Simulation summary

[PBE+U] LaAgCrO4 (P4/nmm): E_form = -2.25 eV atom⁻¹
[DFT (PBE)] trigonal Mn₅Pd (P-3m1) (remark: doubtful: it includes the strain energy of another functional's geometry): E_form = 0.12 eV atom⁻¹
[r2SCAN meta-GGA] orthorhombic V₃WO₈ (Cmmm): E_form = -2.60 eV atom⁻¹
[DFT (PBE)] MoNiSi (F-43m): E_form = 0.01 eV atom⁻¹